## PbSnO₃ in C2/m, (1 0 0) slab, thickness t = 6.3 Å
HSE06 hybrid DFT results
electron affinity χ: 3.7 eV

## Pb₃S₂Se in P2₁/m, (1 0 0) slab, thickness t = 14.6 Å
r2SCAN meta-GGA results
electron affinity χ: 3.9 eV

## Pt2Se3Te in C2/m, sheet, 2 layers
r2SCAN+rVV10 results
electron affinity χ: 4.6 eV

## Sn2S3, sheet
DFT (PBEsol) results
electron affinity χ: 4.7 eV

## In₂TeS, neutral vacant tellurium site (Vac_{Te}) in a sheet, 36-atom supercell
DFT-LDA results
remark: doubtful
electron affinity χ: 5.2 eV

## cristobalite SiO₂ in P4₁2₁2, (1 0 1) slab, thickness t = 12.3 Å
HISS results
electron affinity χ: 1.8 eV
measured: SiO2 (amorphous): electron affinity = 0.9 eV (300 K, approximate)

## Cs₂TiF₆ in Fm-3m, (1 1 0) slab, thickness t = 6.4 Å
DFT (PBEsol) results
electron affinity χ: 3.1 eV

## SrRhF₆ in R-3m, (11-20) slab, thickness t = 3.6 Å
HISS results
remark: doubtful: this k-mesh is coarse for a metal
electron affinity χ: 6.3 eV